Simulation summary

Compound	Case	Method	Remark	Isotropic ¹⁴N hyperfine coupling a [MHz]	Axial ¹⁴N hyperfine coupling b (A∥ = a + 2b) [MHz]	Net spin on the atom (in its Voronoi cell) [electrons]	Net s spin on the atom (in its PAW sphere) [electrons]	Net p spin on the atom (in its PAW sphere) [electrons]
wurtzite AlN	Li_Al–Li_Al, charge -1, spin 1/2, about C1 symmetry, nucleus: N with 1 N at 1.40 Å, 2 Al at 1.93 to 1.94 Å and 1 Li at 2.03 Å, 1.4 Å from the atom with the most spin	HSE	the ground state is unsure	15.5	19.9	0.381	0.010	0.249